{"formula": "Hf3S2Te4", "sg": "#156", "xc": "LAK", "DOS within ~0.2 eV of E_F [states/eV per atom]": 0.154}
{"formula": "bromine", "sg": "#139", "xc": "MVS", "DOS within ~0.2 eV of E_F [states/eV per atom]": 0.456, "average band velocity magnitude at E_F [10⁵ m/s]": 12.20}
{"formula": "HfSe", "sg": "#194", "xc": "SOGGA", "calculated E_g [eV]": 0.0}
{"formula": "CdIrO5Sr2", "sg": "#71", "xc": "PBEsol", "atomic volume [Å³ per atom]": 14}
{"formula": "C8H8Cl4", "sg": "#14", "xc": "r2SCAN+D3(BJ)", "directionally averaged hole effective mass (harmonic mean) [mₑ]": 1.770}
{"formula": "AuRuTi4", "sg": "#123", "xc": "HSE06", "DOS within ~0.2 eV of E_F [states/eV per atom]": 0.378}
{"formula": "C10H6As4O4", "sg": "Fmmm", "xc": "r2SCAN+D3(BJ)", "ΔH_f [eV/atom]": -0.1}
{"formula": "SnPt3S8", "sg": "P-3m1", "xc": "GFN1-xTB (tight binding)", "remark": "doubtful: it relaxed to a cell whose proportions differ from the given one's by over 8%", "calculated E_g [eV]": 0.0}
{"formula": "CrMoN2", "sg": "#164", "xc": "r²SCAN", "lattice parameter along the a axis [angstrom]": 2.791, "lattice parameter c [angstrom]": 5.381, "ρ [g/cm³]": 8.048, "mean nearest-neighbor separation [angstrom]": 2.069}
{"formula": "AsPTe3", "sg": "#12", "xc": "B3PW91", "remark": "doubtful", "calculated E_g [eV]": 0.7}
{"formula": "C4H8N10S8", "sg": "#2", "xc": "r2SCAN+D3(BJ)", "calculated E_g [eV]": 1.1}
{"formula": "ordered Zr3Mo0.5W0.5N6", "sg": "#8", "case": "+0.5% [010] uniaxial strain", "xc": "PBEsol", "remark": "doubtful", "directionally averaged hole effective mass (harmonic mean) [mₑ]": 1.628}
{"formula": "GaGeIn2Zn2", "sg": "#2", "case": "P-1 configuration, 33% heteroatomic pairs", "xc": "LDA", "remark": "doubtful: it includes the strain energy of another functional's geometry", "ΔH_f [eV/atom]": 0.1}
{"formula": "C4H5BrAtN3", "sg": "#2", "xc": "HSE06+D3", "calculated direct band gap [eV]": 2.740}
{"formula": "AgHgIS", "sg": "#51", "case": "(001) plane strained biaxially by +2.4%, remaining dimensions unchanged", "xc": "LDA", "electron effective mass m* [mₑ]": 0.23}
{"formula": "CdFeSn5", "sg": "#40", "xc": "PET-OMat-S (machine-learned potential)", "remark": "without LO-TO splitting", "ω_max(Γ) [cm⁻¹]": 210}
{"formula": "Al2As3In4Sb3", "sg": "#115", "case": "biaxial ε_∥ = -2.4%, (001) plane", "xc": "M08-HX", "calculated E_g [eV]": 2.8}
{"formula": "HfNbSi2TaW", "sg": "#38", "xc": "PET-MAD-S 1.6 (machine-learned potential)", "aggregate shear-wave velocity V_S [km/s]": 2.930, "Debye temperature from elastic constants [K]": 383.9}
{"formula": "PbPdS2Te", "sg": "#12", "xc": "r2SCAN+rVV10", "directionally averaged hole effective mass (harmonic mean) [mₑ]": 0.974}
{"formula": "BaFScTe2", "sg": "#123", "xc": "HSE06", "remark": "doubtful: it includes the strain energy of another functional's geometry", "ΔH_f [eV/atom]": -2.4}
{"formula": "CdHg2Se6Zn3", "sg": "#25", "xc": "PET-MAD-S 1.6 (machine-learned potential)", "atomic volume [Å³ per atom]": 26}
{"formula": "ordered Fe2Ga0.5Al2.5", "sg": "#123", "case": "AFM, alternating (110) planes", "xc": "TASK", "DOS within ~0.4 eV of E_F [states/eV per atom]": 0.529, "largest local magnetic moment (spin contribution) [μB]": 2.176}
{"formula": "PtRu9", "sg": "#187", "case": "strained +5.4% in shear between [1-100] and [11-20]", "xc": "r²SCAN", "DOS within ~0.2 eV of E_F [states/eV per atom]": 0.847, "E_strained − E_unstrained [meV/atom]": 22.82, "shear stress [GPa]": 10.01}
{"formula": "carbon dioxide", "sg": "#136", "xc": "HSE06", "calculated E_g [eV]": 8.4}
{"formula": "O8Ti3W", "sg": "#71", "case": "biaxial ε_∥ = +1.2%, (001) plane", "xc": "r²SCAN", "lattice parameter along the a axis [angstrom]": 6.020, "lattice parameter b [angstrom]": 6.616, "lattice parameter c [angstrom]": 6.590, "ρ [g/cm³]": 5.763, "mean nearest-neighbor separation [angstrom]": 1.976, "shortest W nearest-neighbour distance [angstrom]": 1.988}
{"formula": "C44H34N2O6", "sg": "P-1", "xc": "r2SCAN+D3(BJ)", "remark": "doubtful: it includes the strain energy of another functional's geometry", "ΔH_f [eV/atom]": -0.2}
{"formula": "Ga2YZn", "sg": "#129", "xc": "r²SCAN", "atomic volume [Å³ per atom]": 20}
{"formula": "Co2Pb3", "sg": "P-3m1", "xc": "r2SCAN+rVV10", "DOS within ~0.2 eV of E_F [states/eV per atom]": 0.705, "spin polarization near E_F [%]": -30.15, "largest local magnetic moment (spin contribution) [μB]": 1.487}
{"formula": "Be3PbS4", "sg": "#215", "xc": "MS-PBEl", "atomic volume [Å³ per atom]": 19}
{"formula": "BaBrPSr", "sg": "#160", "xc": "N12", "remark": "without LO-TO splitting", "ω_max(Γ) [cm⁻¹]": 227}
{"formula": "BiCsInNa", "sg": "#160", "xc": "HSE06", "ΔH_f [eV/atom]": -0.3}
{"formula": "Bi3InSe6", "sg": "#166", "case": "R-3m configuration, 0% heteroatomic pairs", "xc": "rev-vdW-DF2", "ΔH_f [eV/atom]": -0.4}